With PBE+D3(BJ), we obtain for GaSBr in No. 59 (-1.2% uniaxial strain along [010]) a lowest optical phonon at the zone centre (negative if imaginary) of 58.89 cm⁻¹, a mean electronic relative permittivity of 6.369 and a long-wavelength refractive index (mean over directions) of 2.524.

With SevenNet-l3i5 (machine-learned potential), we obtain for NiCu2Al2 in No. 160 a lowest optical phonon at the zone centre (negative if imaginary) of 69.63 cm⁻¹.

With PET-OMat-S (machine-learned potential), we obtain for MnIrGa2 in P4/mmm a lowest optical phonon at the zone centre (negative if imaginary) of 91.66 cm⁻¹.

With EAM (force field), we obtain for D022 TiAl3 in No. 139 (-2.4% uniaxial strain along [110], other dimensions held) (remark: doubtful: it relaxed to a cell whose proportions differ from the given one's by over 8%) a lowest optical phonon at the zone centre (negative if imaginary) of 171.1 cm⁻¹.

Calculations on Cd3ZnTe4 in No. 156 with rev-vdW-DF2 yield a lowest optical phonon at the zone centre (negative if imaginary) of 27.17 cm⁻¹.

Calculations on BaCdMoWO8 in No. 82 with PET-OMAD-S (machine-learned potential) yield a lowest optical phonon at the zone centre (negative if imaginary) of 47.39 cm⁻¹.

Calculations on Si2GeSn in No. 115 (-3% uniaxial strain along [001], other dimensions held) with GFN1-xTB (tight binding) yield a lowest optical phonon at the zone centre (negative if imaginary) of 11.01 cm⁻¹.

With r2SCAN+D3(BJ)-ATM, we obtain for SrCaHf2O6 in No. 65 a lowest optical phonon at the zone centre (negative if imaginary) of -96.62 cm⁻¹.

With PET-MAD-S 1.6 (machine-learned potential), we obtain for AuCuSn2 in R-3 a lowest optical phonon at the zone centre (negative if imaginary) of 47.72 cm⁻¹.

Calculations on CaSnO3 in Pm-3m (on the lattice of CaTiO3) with rigid-ion Morse (force field) yield a lowest optical phonon at the zone centre (negative if imaginary) of 121.3 cm⁻¹.

With r2SCAN+rVV10, we obtain for trigonal Se in No. 154 (-1.5% uniaxial strain along [11-20]) (remark: doubtful: it relaxed to a cell whose proportions differ from the given one's by over 8%) a lowest optical phonon at the zone centre (negative if imaginary) of 110.0 cm⁻¹.

Calculations on FeCo2Sn3 in Cmmm with MACE-MPA-0 (machine-learned potential) yield a lowest optical phonon at the zone centre (negative if imaginary) of 70.23 cm⁻¹.

With GFN1-xTB (tight binding), we obtain for SnCSi6 in No. 160 a lowest optical phonon at the zone centre (negative if imaginary) of 67.67 cm⁻¹.

Calculations on Na2LaNdO4 in No. 119 with MACE-MPA-0 (machine-learned potential) yield a lowest optical phonon at the zone centre (negative if imaginary) of 76.37 cm⁻¹.

With PET-OMat-S (machine-learned potential), we obtain for cuprite Cu2O a lowest optical phonon at the zone centre (negative if imaginary) of 43.23 cm⁻¹.

With LDA, we obtain for In2SeS in No. 160 (+3.38% shear strain between [1-100] and [0001]) a lowest optical phonon at the zone centre (negative if imaginary) of 41.38 cm⁻¹.

With PBEsol, we obtain for gamma-P3N5 in No. 44 (+2.4% biaxial strain in the (001) plane) a lowest optical phonon at the zone centre (negative if imaginary) of 235.8 cm⁻¹, a mean electronic relative permittivity of 5.417 and a long-wavelength refractive index (mean over directions) of 2.327.

With PET-OMat-S (machine-learned potential), we obtain for Li4BN2Cl in No. 123 a lowest optical phonon at the zone centre (negative if imaginary) of 158.5 cm⁻¹.

Calculations on an isolated sheet of PdTe2 (-1% biaxial strain in its plane) with PBEsol yield a lowest optical phonon at the zone centre (negative if imaginary) of 62.89 cm⁻¹.

Calculations on Ge3Si in No. 187 (+2% uniaxial strain along [0001]) with LDA yield a lowest optical phonon at the zone centre (negative if imaginary) of 54.66 cm⁻¹.

With r2SCAN, we obtain for an isolated sheet of WMoTe4 (-1.6% biaxial strain in its plane) a lowest optical phonon at the zone centre (negative if imaginary) of 76.89 cm⁻¹.

With PBEsol, we obtain for HfTiO4 in No. 141 (on the lattice of HfSiO4) a lowest optical phonon at the zone centre (negative if imaginary) of -135.1 cm⁻¹, a mean electronic relative permittivity of 5.005, a long-wavelength refractive index (mean over directions) of 2.237 and a birefringence (extraordinary less ordinary index) of 0.179. In experiments on HfTiO4 (orthorhombic, Pbcn), the refractive index is 2.08 (film, at 550 nm, as deposited, XPS Hf:Ti 0.48:0.52).

With PBEsol, we obtain for ZrGeO4 in No. 113 a lowest optical phonon at the zone centre (negative if imaginary) of 74.78 cm⁻¹, a mean electronic relative permittivity of 4.981, a long-wavelength refractive index (mean over directions) of 2.232 and a birefringence (extraordinary less ordinary index) of 0.123.

With SevenNet-l3i5 (machine-learned potential), we obtain for hcp Ni a lowest optical phonon at the zone centre (negative if imaginary) of 141.8 cm⁻¹.